DFT results

Task: estimate the r2SCAN result for a water molecule taken up intact or as two OH groups by an amorphous oxide of indium, gallium and zinc in the atomic ratio 4:1:1 (charge 0, as two hydroxyls, with O bonded to In at 2.17 Å, In at 2.22 Å, In at 2.26 Å, and O bonded to In at 2.24 Å, In at 2.24 Å) (remark: a learned potential made the glass).
Answer: highest harmonic wavenumber of the defect's atoms, with the host held 3312 cm-1 and mean Bader charge of that O -1.29 e

Q: What does r2SCAN give for Cl-doped amorphous In-Zn-O (one Cl_O, In:Zn = 1:1) (charge +1, as a chloride ion, with Cl bonded to Zn at 2.35 Å, In at 2.54 Å, In at 2.71 Å, Zn at 2.82 Å) (remark: a learned potential made the glass)?
A: The highest harmonic wavenumber of the defect's atoms, with the host held is 275 cm-1 and the Bader charge of that Cl is -0.65 e.